First-principles data

Compound & Case & Functional & Remark & log10 of the site-normalised net rate (s⁻¹) at 150 °C, parallel reactions not considered & log10 of the site-normalised net rate (s⁻¹) at 250 °C, parallel reactions not considered & log10 of the site-normalised net rate (s⁻¹) at 350 °C, parallel reactions not considered \\
\hline
amorphous SiO2 with 4.1 OH per nm² & reaction Ru(tmm)(CO)3 → Ru(tmm)(CO)2* + CO (Ru(tmm)(CO)3 = tricarbonyl(trimethylenemethane)ruthenium) at a full inhibitor layer of trimethoxy(propyl)silane (bound by Si(nPr)(OMe)3 + H* → SiC5H13O2* + CH4O; 2.8 per nm²), less one molecule per cell,, 1.45 nm² cell, gas at 10 Pa & transition-state theory on ωB97M-V//r2SCAN+rVV10 & not checked against measurements; an unconfirmed saddle; one patch of a glass that a learned potential made; the separated products may be too high; the slab has a lower form; with estimated vibrations & -11.6 & -9.7 & -8.4 \\